Computed values

[PET-MAD-S 1.6 (machine-learned potential)] Li2Pd3SN8 (R-3m, No. 166): ΔHf = 0.9 eV per atom
[LDA] Ni2GeSi (P21/m, No. 11) (remark: doubtful: it includes the strain energy of another functional's geometry): ΔHf = -0.5 eV per atom
[LDA] InSiGeNbO8 (I-4m2, No. 119) (remark: doubtful: it includes the strain energy of another functional's geometry): ΔHf = -2.5 eV per atom
[r²SCAN] ZnSnAsSb (R3m, No. 160): ΔHf = -0.1 eV per atom